crystal  space group  case  method  outward relaxation of surface Sr atoms relative to the slab center [Å]
SrAuAl4Ge2  R-3m  (0001) face, outermost layer half a layer of Sr, subsurface Ge  DFT (r2SCAN)  -0.33